[HSE] CdTe, bromine-for-tellurium substitution (remark: this method missed its lab check): highest stable charge = 1 e, lowest stable charge = 0.00 e
[one-shot HSE06 on r2SCAN+rVV10 orbitals and geometries] unsupported (011) nanosheet comprising 8 cationic layers of orthorhombic Pca21-HfO2, polar c axis, bare surfaces (remark: not checked against measurements; includes the effect of the field from its faces' net charge; it may have no barrier to the lower form; only metastable): excess energy per surface area (mean of both faces, relative to the crystal) = 1.731 J/m², energy relative to the bulk monoclinic (P21/c) phase = 573.3 meV per cation
[HSE06 ΔSCF] Al2O3 on In0.5Ga0.5As(001) with cation termination, Ga atom (bonded to 1 O at 1.84 Å, 1 F at 1.87 Å and 2 As at 2.45 to 2.54 Å; bonded to the added F; 0.6 Å into the In0.5Ga0.5As from the interface) at a Ga dangling bond (backed by two As and one O) with added F (charge 0; at the interface) in a stack (remark: atoms' shifts narrowly missed their lab check; one small model of the interface; the alloy is an ordered stand-in): core-level Ga 2p binding-energy shift (relative to the same atom without the defect) = 0.48 eV
[optB86b-vdW on r2SCAN geometries] NiAl (Pm-3m), V migration by the vacancy mechanism, on Al's site, paired with a vacancy of Al: magnetic moment of V (at the transition state) = 0.96 μB
[HSE] diamond cubic Si (Fd-3m), interstitial Cu, neutral, 1 unpaired electron: distance from Cu to Si (the 4 nearest Si) = 2.42 Å, stretching force constant between Cu and Si (the 4 nearest Si) = 3.2 eV/Å², distance from Cu to Si (the 5th to 10th nearest Si) = 2.73 Å, stretching force constant between Cu and Si (the 5th to 10th nearest Si) = 0.8 eV/Å²
[r²SCAN] sapphire (Al2O3), carbon-magnesium pair (C_{O}–Mg_{Al}), charge +1, atom: Mg with 5 O at 1.88 to 2.16 Å and 1 C at 2.13 Å, part of the defect: Bader charge of Mg (ground state) = 1.65 e
[rev-vdW-DF2] the reaction CHCHCHCC* + O* → CCHCHCC* + OH* on Ir(100) (remark: not checked against measurements): reaction energy (each species adsorbed separately) = 0.19 eV
[r²SCAN] Nb2N (P-31m), lanthanum-for-niobium substitution, rich limits from the elemental reference phases or the onset of spontaneous vacancy formation, neglecting secondary compound phases (remark: not checked against measurements): solution energy (Nb-rich, La from bulk La) = 2.77 eV, solution energy (N-rich, La from bulk La) = 1.19 eV
[LAK on r2SCAN geometries] amorphous Ga-Zn-O with Ga:Zn = 1:5, Zn atom (bonded to 4 O; 3.06 Å from the defect) at interstitial H (charge -1; as H on metal; nearest metals Zn at 1.7 Å, Ga at 1.8 Å, Zn at 2.2 Å, Zn at 3.0 Å and Zn at 3.1 Å) (remark: such values missed their lab check; a learned potential made the glass; usually not the lowest form at this charge): quadrupole coupling C_Q of ⁶⁷Zn = 15.0 MHz
[r2SCAN+rVV10] clean RuAl(110), etch step CF4(g) → CF3 (on 2 Ru) + F (on 1 Al and 1 Ru) (CF4 breaking its C-F bond), simulation cell with a 1.00 nm² cross-section parallel to the surface (remark: r2SCAN+rVV10's magnetism here may be an artefact): Bader charge of the reacting C atom at the transition state = 2.27 e, Bader charge of the reacting F atom at the transition state = -0.77 e
[rev-vdW-DF2] Ta-terminated (0001) face of θ-TaN, ordered monolayer of the carboxylic acid C13H26O2 (R-COOH → RCOO* + ½ H2, R = dodecyl), 1-molecule cell, 4.48 molecules/nm² (remark: this kind of calculation missed its lab check; such tilts were far too large; a carboxylate has bent over, and binds through its carbon too): tilt of the tails from the surface normal = 40 degrees
[RPBE] Cu (Fm-3m), ordered Si-for-Cu substitution (1 per 16 Cu sites), Cu15Si, no net charge, symmetry Im-3m, stretched along [110], other stresses zero: true tensile stress (at 1% tensile strain) = 1.10 GPa, true tensile stress (at 2.5% tensile strain) = 2.48 GPa, true tensile stress (at 5% tensile strain) = 3.84 GPa, true tensile stress (at 6.2% tensile strain) = 4.12 GPa, true tensile stress (at 7.5% tensile strain) = 4.19 GPa, true tensile stress (at 8.1% tensile strain) = 4.15 GPa
[HSE] HfZrO4 (Pc), F on O's site next to Y on Zr's site, polar orthorhombic phase, Hf and Zr in alternate (001) planes, charge -1, spin 1/2, on the O site with 1 Hf and 2 Zr at a mean 2.11 Å, about C1 symmetry, nucleus: O with 2 Hf at 2.14 to 2.18 Å and 2 Zr at 2.14 to 2.18 Å, 2.18 Å from the atom with the most spin (remark: this charge is never the stable one): isotropic ¹⁷O hyperfine coupling a = -1.96 MHz, axial ¹⁷O hyperfine coupling b (A∥ = a + 2b) = -6.49 MHz, quadrupole coupling eQVzz/h of ¹⁷O = -0.81 MHz, field-gradient asymmetry η = 0.72, net spin on the atom (in its Voronoi cell) = 0.078 electrons, net p spin on the atom (in its PAW sphere) = 0.019 electrons
[RPBE on r2SCAN+rVV10 geometries] single Cs atom on freestanding h-BN monolayer with a 21.8° tilt grain boundary of pentagon-heptagon (5-7) pairs containing N-N bonds (remark: not checked against measurements; from below, a trap on the path costs more to leave): barrier to pass through the sheet from where it lands (from above) = 8.70 eV, barrier to pass through the sheet from where it lands (from below) = 8.77 eV
[r2SCAN ΔSCF] monoclinic ZrO2 (P21/c), hafnium-scandium pair (Hf_{Zr}–Sc_{Zr}), charge -1, atom: Hf with 7 O at 2.06 to 2.26 Å, part of the defect (remark: such values missed their lab check, which had only other elements; the frozen core may make Hf's shifts 10 to 20% too large): core-level Hf 4f binding-energy shift (relative to Hf on Zr's site at charge 0) = -0.19 eV, initial-state part of the Hf 4f shift (relative to Hf on Zr's site at charge 0) = -0.18 eV, final-state (screening) part of the Hf 4f shift (relative to Hf on Zr's site at charge 0) = -0.01 eV
[DD-r2SCAN] AlN, hafnium-zinc pair (Hf_{Al}–Zn_{Al}), most stable geometry for each charge state (remark: not checked against measurements): lowest principal value of the elastic dipole (positive if it expands the crystal) (charge +1, Fermi level at the valence band top) = 15.4 eV, middle principal value of the elastic dipole (positive if it expands the crystal) (charge +1, Fermi level at the valence band top) = 16.9 eV, highest principal value of the elastic dipole (positive if it expands the crystal) (charge +1, Fermi level at the valence band top) = 17.1 eV
[CCSD(T)//ωB97X-D3(BJ)] gaseous ZnMe(SiMe3), name: methyl(trimethylsilyl)zinc (remark: not checked against measurements; the ion is at best metastable): adiabatic electron affinity = -0.25 eV, anion vertical detachment energy = 0.28 eV
[r2SCAN+rVV10 on r2SCAN geometries] clean TiN(100) surface, one impact of a neutral 25 eV Ar atom, incidence angle 0° from the normal, aiming point displaced 0.1 Å from the centre of the widest gap between the outermost atoms, closest approach of the incident line 1.40 Å to one topmost N and 1.58 Å to another, substrate temperature 0 K, at the moment of largest force on the projectile (remark: not checked against measurements; one trajectory, not a mean): potential energy (relative to the slab at rest and the projectile far away) = 14.36 eV
[optB86b-vdW] monolayer SnSSe on monolayer HfSe2, Se-Sn-S from the bottom, in the stacking halfway between AbC AbC and AbC BcA, sites labeled bottom to top, uppercase for anions and lowercase for cations, strained to the same lattice parameter (remark: not checked against measurements; sensitive to the choice of valence shells): energy relative to AbC AbC stacking = 22.78 meV per unit cell, interlayer spacing between the facing atomic planes = 3.180 Å
[r2SCAN ΔSCF on HSE06 geometries] amorphous SiO2 on an amorphous InGaZnO4 substrate, In atom (bonded to 5 O at 1.96 to 2.47 Å; 5.2 Å from the defect's centre; 0.3 Å into the amorphous SiO2 from the interface) at an O vacancy with added N (charge +5; 0.9 Å into the amorphous InGaZnO4 from the interface) in a stack (remark: atoms' shifts narrowly missed their lab check; one small model of the interface; includes a wider rearrangement of the stack; an unsure alignment; atoms move off their sites; includes this model's interface dipole): core-level In 3d binding-energy shift (relative to the mean line inside the amorphous InGaZnO4 without the defect) = 1.41 eV
[PBEsol on r2SCAN geometries] an extra Sr atom in phosphosilicate glass with one P to eight Si, Fermi level at mid-gap (remark: not checked against measurements; the glass is a bond-switching model): most stable charge state = 2 e
[rev-vdW-DF2] low-cristobalite SiO2(101) (single-silanol coverage: 4.9 nm⁻²), band of the O-H stretch of OH bonded to Si (one mode per cell) at the reacting site after the step O-HfCl3* + MeNH2 → O-HfCl2(NHMe)* + HCl (earlier: HfCl4 binds at O-H and loses Cl as HCl), cell covering 1.6 square nanometres (remark: not checked against measurements; the product may have lower forms): infrared intensity (per cell, field normal to the surface) = 5.5 km/mol
[LAK on r2SCAN geometries] a-In–Ga–Zn–O with cation ratio In:Ga:Zn = 1:3:6, Ga atom (bonded to 4 O; to 5 O without the defect; 2.22 Å from the defect) at an O vacancy (charge 0; the missing O was bonded to 1 Ga and 3 Zn; nearest metals Zn at 1.5 Å, Ga at 2.2 Å, Zn at 2.4 Å, Zn at 2.6 Å and Ga at 3.1 Å) (remark: such values missed their lab check; a learned potential made the glass; it may ionize in a larger cell): quadrupole coupling C_Q of ⁷¹Ga = 17.6 MHz
[RPBE//r2SCAN+rVV10] β-Si3N4(0001) with 6.0 NH2 and 6.0 NH per nm², etch step (*N)2Si(OH)2 + H2O(g) + NH3(g) → (*N)Si(OH)3 + *NH + NH3(g) (H2O breaking the Si-N back bond, with NH3 as the proton's relay; once the site has reacted with 1 H2O; the site also has a dative bond to *NH2), 1.50 nm² cell (remark: not checked against measurements; other bonds change too): reaction energy (from the separated reactants to the separated products) = -1.48 eV, reaction energy (from the separated reactants to the separated products, at the best site found) = -1.49 eV, reaction energy (from the separated reactants to the adsorbed products, before desorption) = -1.47 eV, desorption energy of the gaseous product = -0.01 eV
[rev-vdW-DF2 with spin-orbit coupling] bilayer with ZrSe2 below and ZrSSe above, AbC BaC stacking, ZrSSe layered S-Zr-Se from the bottom, sites labeled bottom to top, uppercase for anions and lowercase for cations, strained to the same lattice parameter (remark: not checked against measurements): valence band maximum relative to the vacuum above (at Γ) = -5.599 eV, share of the valence band maximum on layer 1 from the bottom = 99 %, share of the valence band maximum on layer 2 from the bottom = 1 %, conduction band minimum relative to the vacuum above (at M) = -5.443 eV, share of the conduction band minimum on layer 1 from the bottom = 99 %, share of the conduction band minimum on layer 2 from the bottom = 1 %
[r2SCAN+rVV10] ferroelectric t-KNbO3(001) (P4mm) between (001)-oriented gold plates with no voltage across them, 16 cation planes, lower termination NbO2, upper termination KO, face-centered cubic Au epitaxially strained to the film, no intermixing, single domain, P away from the lower interface, planes counted from the lower interface, from which P points away (remark: not checked against measurements): density of states at the Fermi level in cation plane 13 = 0.0010 per eV per cation, density of states at the Fermi level in cation plane 14 = 3.9e-05 per eV per cation, density of states at the Fermi level in cation plane 15 = 0.013 per eV per cation, density of states at the Fermi level in cation plane 16 = 0.015 per eV per cation
[ωB97X-D3(BJ)] the reactant complex of the gas-phase abstraction Ga(C2H5)3 + NH2 → Ga(C2H4)(C2H5)2 + NH3, doublet: C-H distance (bond that the reaction breaks) = 1.10 Å, C-H Mayer bond order (bond that the reaction breaks) = 0.96, N-H distance (bond that the reaction forms) = 3.10 Å, N-H Mayer bond order (bond that the reaction forms) = 0.00
[ωB97M-V on a saddle from the learned potential OrbMol-v2] gas-phase ligand exchange TiH(N(CH3)2)2Cl + SiH4 → TiH2(N(CH3)2)2 + SiH3Cl (remark: not checked against measurements; DFT didn't confirm this saddle): transition-state electronic energy relative to the separated reactants (singlet path, step 2 of 2) = 103.8 kJ/mol
[r2SCAN+rVV10//rev-vdW-DF2] the reaction SiFI* → SiI* + F* on Mo/Si-terminated tetragonal MoSi2(110) (remark: the same calculation in rev-vdW-DF2 missed its lab check; only an estimate, as no saddle converged): activation barrier from the adsorbed reactant = 1.20 eV
[r²SCAN] Zn0.67Mg0.33O (wurtzite), Ca content 4.17% of cation sites, cell relaxed to zero stress, single Zn30Mg16Ca2O48 SQS, all units switched together via the layered hexagonal phase (remark: the same calculation in r2SCAN+rVV10 missed its lab check; real films switch at far lower fields): intrinsic coercive field from the path's steepest slope (forward) = 11.8 MV/cm, intrinsic coercive field from the path's steepest slope (backward) = 11.8 MV/cm
[HSE06//r2SCAN+rVV10] initially bare Si0.5Ge0.5(100), with buckled dimers (p(2×2)), after adsorbing 6.5 O per nm², removal of one surface atom as Ge(g), 1.23 nm² cell (remark: not checked against measurements; a rebuilt layer, which a real surface needn't reach; an upper bound; one random arrangement of the alloy): removal energy (at the easiest site found, with any ligands taken from the surface) = 5.44 eV
[rev-vdW-DF2] bare rutile GeO2(110), ordered monolayer of the thiol C6H6S (R-SH → RS* + H*, R = phenyl, H* on a surface anion), 1-molecule cell, 2.8 molecules/nm² (remark: this kind of calculation missed its lab check; sensitive to the slab's thickness; such tilts were far too large): tilt of the tails from the surface normal = 52 degrees